rhombohedral O₆RhSc₃ (No. 148) | r2SCAN | computed band gap Eg 2.28 eV
stannite CuGaSe₄Zn₂ (No. 121) | r2SCAN | formation energy per atom -0.71 eV per atom
YSb3S6 (P21/m) | diffusion Monte Carlo on cohesion (with LDA's fixed nodes, against r2SCAN+rVV10) | DMC correction to the cohesive energy -0.16 eV per atom
Ce2Ru2Tl (Cmmm) | r2SCAN | volume per atom 22.4 Å^3/atom
triclinic Fe₉Ga₇O₂₄ (No. 1) | HSE06 | computed Eg (direct) 3.63 eV
monoclinic CeF₇Hf (No. 4) | r2SCAN+rVV10 | formation energy per atom -4.21 eV per atom
Tm2IrGa3 (P63/mmc) | r2SCAN (remark: 4f moments left out) | net magnetic moment μ 0.00 μ_B/atom
monoclinic N₂S₂ (No. 14) | rev-vdW-DF2 | volume per atom 16.2 Å^3/atom
pilsenite (Bi4Te3) (R-3m) | optB88-vdW | crystal density 8.14 g/cc | energy relative to the most stable decomposition products -9 meV atom⁻¹; vs experiment: density 8.45 g/cm³ (pilsenite)
SrNi2GeAs (I4mm) | r2SCAN | net magnetic moment μ 0.00 μ_B/atom
tetragonal BeO₂Zn (No. 122) | HSE06 | computed Eg (direct) 4.62 eV
monoclinic F₂O₂Sr₂ (No. 12) | r2SCAN+rVV10 | formation energy per atom -3.21 eV per atom
monoclinic Ba₆Ca₇H₂₆ (No. 12) | the RPA on formation and cohesion (on r2SCAN's orbitals) | RPA cohesive energy 2.65 eV per atom | random-phase-approximation (RPA) formation energy -0.54 eV per atom
cubic SnTi₃ (No. 221) | r2SCAN | formation energy per atom -0.30 eV per atom
Cd2GeSiP4 (I-4) | r2SCAN+rVV10 | formation energy per atom -0.22 eV per atom
BaPd2Sn (Pmmn) | the RPA on formation and cohesion (on r2SCAN's orbitals) | RPA cohesive energy 3.83 eV per atom